Computed values

CaNiBN [P4/nmm] by DFT (r2SCAN) → intrinsic resistivity at 300 K 47.5 μΩ-cm
cubic ScHf3C4 [Pm-3m] by DFT (r2SCAN) → intrinsic resistivity at 300 K 8.0 μΩ-cm
hexagonal KAg3Au2 [P6/mmm] by DFT (r2SCAN) → intrinsic resistivity at 300 K 7.2 μΩ-cm
orthorhombic LiC6 [Cmmm] by DFT (r2SCAN) → intrinsic resistivity at 300 K 5.5 μΩ-cm; vs expt.: LiC6 (P6/mmm): resistivity = 55.6 μΩ cm (along c, 300 K, stage 1)